r2SCAN gives LaRu$_{2}$Si$_{2}$ (space group I4/mmm) an ε″ (interband, 0.5 eV) of 24, an ε″ (interband, 0.75 eV) of 27, an ε″ (interband, 1 eV) of 22, an ε″ (interband, 1.25 eV) of 13, an ε″ (interband, 1.5 eV) of 12 and an ε″ (interband, 2 eV) of 17.
r2SCAN gives GdFe$_{2}$Si$_{2}$ (space group I4/mmm) an ε″ (interband, 3 eV) of 13 and an ε″ (interband, 5 eV) of 7.6.
r2SCAN predicts that Sc4Cu2Ga5 (space group P2/m) has an ε″ (interband, 0.5 eV) of 75, an ε″ (interband, 0.75 eV) of 51, an ε″ (interband, 1 eV) of 34, an ε″ (interband, 1.25 eV) of 21, an ε″ (interband, 1.5 eV) of 18 and an ε″ (interband, 2 eV) of 16.
r2SCAN gives Pd9Au2Bi (space group P4/mmm) an ε″ (interband, 3 eV) of 11 and an ε″ (interband, 5 eV) of 5.3.